Simulation summary

At the HSE level, a hafnium interstitial (Hf_{i}) in Si (charge 0, spin 1, about C3v symmetry, nucleus: Si with 4 Si at 2.35 to 2.36 Å, 5.95 Å from the atom with the most spin, mean of 6 alike) (remark: the ground state is unsure; sensitive to the k-mesh; the isotropic part lacks core polarization) shows a weakest principal silicon-29 hyperfine coupling of -6.15 MHz, a ²⁹Si hyperfine parameter A2 (principal values ordered by magnitude) of -6.24 MHz and a ²⁹Si A-tensor eigenvalue of greatest magnitude of -7.27 MHz.